Computed values

1. amorphous InGaZnO₄ with a low mass density of 5.53 g cm⁻³, O atom (bonded to 2 Ga and 1 Zn; 3.14 Å from the defect) at interstitial H (charge +1; as a hydroxyl; nearest metals Zn at 2.5 Å, Ga at 2.5 Å, Zn at 2.5 Å, Ga at 2.7 Å and Zn at 3.0 Å): HSE06 on r2SCAN geometries (remark: such values missed their lab check; a learned potential made the glass) oxygen-17 quadrupolar coupling C_Q 5.56 MHz